Simulation summary

Q: What does r2SCAN give for SnBe₂SiAs₄ in I4̄, no. 82?
A: The effective hole mass parallel to the ab plane is 0.28 m0 and the c-axis hole mass mh,c is 0.36 m0.

Q: What does r2SCAN give for CmSeCl in Pnma, no. 62?
A: The c-axis hole mass mh,c is 0.47 m0, the mh* along b is 2.2 m0 and the hole eff. mass (a direction) is 3.2 m0.

Task: estimate the r²SCAN+rVV10 result for Fr5NpO6 in C2/m.
Answer: m*h (∥ [101]) 1.5 m0, mh* along b 1.8 m0 and hole effective mass mh* at 3° to the [101̄] axis 3.2 m0

Q: What does r²SCAN+rVV10 give for BiAtCl₂ in C2/m, no. 12?
A: The m*h (∥ [101]) is 1.7 m0, the mh* along b is 2.6 m0 and the hole effective mass mh* at 3° to the [101̄] axis is 2.7 m0.

Task: estimate the r2SCAN result for BaPd2F6 in I4/mmm.
Answer: effective hole mass parallel to the ab plane 1.9 m0 and c-axis hole mass mh,c 7.1 m0

Task: estimate the r2SCAN result for PuBa₂TlO₆ in C2/m, no. 12.
Answer: mh* along b 1.5 m0, hole effective mass at 18° from the a* axis 1.9 m0 and hole band mass in a direction inclined at 18° to [001] 7.8 m0

Task: estimate the r2SCAN result for PuRhSr₂O₆ in P2₁/c, no. 14.
Answer: m* of holes at 18° from the a-axis 2.1 m0, mh* along b 4.1 m0 and hole eff. mass (18° from ab-plane normal) 6.5 m0

Q: What does r2SCAN give for RbLiBi2Mo4O16 in C2/c?
A: The hole eff. mass (a direction) is 0.99 m0, the mh* along b is 2.5 m0 and the hole effective mass mh* normal to the (001) plane is 26 m0.

Task: estimate the r²SCAN+rVV10 result for C28H24Co2N6O12 in P-1.
Answer: hole effective mass mh* at 3° to the [110] axis 13 m0

Task: estimate the r²SCAN+rVV10 result for Ba4SiAs4 in P42/nmc.
Answer: effective hole mass parallel to the ab plane 0.73 m0 and c-axis hole mass mh,c 1.6 m0

Task: estimate the r²SCAN+rVV10 result for Pb₂Sb₂S₅ in Pnma, no. 62.
Answer: mh* along b 0.46 m0, c-axis hole mass mh,c 0.79 m0 and hole eff. mass (a direction) 4.7 m0

Q: What does r2SCAN give for Na3B3O5(OH)2 in Pnma?
A: The hole eff. mass (a direction) is 4.7 m0 and the c-axis hole mass mh,c is 14 m0.